First-principles data

AlH<sub>2</sub>Br* -> AlHBr* + H* on γ-TiAl(110) with Al termination by r2SCAN+rVV10//rev-vdW-DF2 (remark: the same calculation in rev-vdW-DF2 missed its lab check; a bond is so stretched that an adsorbate may be little more than its pieces; the slab's lower magnetic state isn't used) => transition-state energy relative to the adsorbed reactant 0.14 eV
gaseous RhBr, name: rhodium monobromide by B2GP-PLYP-D3(BJ)//ωB97X-D3(BJ) (remark: not checked against measurements; includes a large, rough spin-orbit shift) => vertical ionisation energy (VIE) 8.83 eV, adiabatic ionization energy (AIE) 8.74 eV
amorphous mixed oxide of indium, gallium and zinc in the atomic proportions 2:1:1, O atom (bonded to 1 In, 1 Ga and 1 Zn at 1.84 to 2.07 Å), pristine structure from quench run 1 by r2SCAN with semicore states (remark: such values missed their lab check; a learned potential made the glass) => ¹⁷O NMR quadrupolar coupling parameter C_Q 4.92 MHz
isolated Sr⁰–Rh⁰ atom pair, zero of energy at infinitely separated atoms, lowest electronic state obtained by scalar-relativistic PBE0 (remark: not checked against measurements) => pair potential V(r) at r = 1.3 Å 42.11 eV, pair potential V(r) at r = 1.4 Å 24.90 eV, pair potential V(r) at r = 1.5 Å 14.04 eV, pair potential V(r) at r = 1.6 Å 7.263 eV, pair potential V(r) at r = 1.8 Å 0.706 eV, pair potential V(r) at r = 2 Å -1.319 eV
gaseous SiClI2, name: chlorodiiodosilyl radical by r2SCAN-D4//ωB97X-D3(BJ) => adiabatic ionization energy (AIE) 7.49 eV
amorphous mixed oxide of indium, gallium and zinc in the atomic proportions 5:1:3, In atom (bonded to 5 O; to 6 O without the defect; 3.84 Å from the defect) at an O vacancy holding one H (charge +1; as H on metal; the missing O was bonded to 3 In and 1 Zn; nearest metals In at 1.9 Å, In at 2.5 Å, In at 2.5 Å, Zn at 2.6 Å and In at 3.3 Å) by r2SCAN (remark: not checked against measurements; a learned potential made the glass; includes a lasting rearrangement of the glass; without the cell's charged background, about 0.2 eV higher per unit of positive charge; with the core hole its sign may differ) => initial-state In 1s core-level shift (CLS) from the mean In binding energy in the defect-free film -0.11 eV, initial-state In 1s core-level binding energy shift relative to the same atom in the defect-free structure -0.15 eV
amorphous In-Ga-Zn oxide (In:Ga:Zn = 1:3:6), In atom (neighbours O at 2.10, 2.13, 2.17, 2.18 and 2.20 Å; nearest metal Ga at 3.06 Å; 5.06 Å from the defect) at an O vacancy (charge +1; the missing O was bonded to 1 Ga and 2 Zn; nearest metals Zn at 1.8 Å, Ga at 1.8 Å, Ga at 2.8 Å, Zn at 2.9 Å and Zn at 3.4 Å) by r2SCAN (remark: a learned potential made the glass; it may ionize in a larger cell; this form is never the stable one in HSE06) => s-channel spin population in the atom's projector augmented-wave sphere 0.004 electrons, atomic p spin population (PAW sphere) 0.001 electrons, l = 2 spin population in the atom's PAW augmentation sphere 0.000 electrons
a-SiO<sub>2</sub> (4.1 OH/nm²), reaction O-H* + WCl5 → O-WCl4* + HCl at a full inhibitor layer of acetic acid (bound by AcOH + OH* → C2H3O2* + H2O; 3.4 per nm²), less one molecule per cell,, cell footprint 1.45 nm², gas pressure set to 10 Pa by transition-state theory on rev-vdW-DF2//r2SCAN+rVV10 (remark: not checked against measurements; an unconfirmed saddle; one patch of a glass that a learned potential made; the slab has a lower form; with estimated vibrations) => common logarithm of the net per-site reaction rate in s⁻¹ at 250 °C, competition from other reactions ignored -2.6, common logarithm of the net per-site reaction rate in s⁻¹ at 400 °C, competition from other reactions ignored -2.2, common logarithm of the net per-site reaction rate in s⁻¹ at 550 °C, competition from other reactions ignored -1.9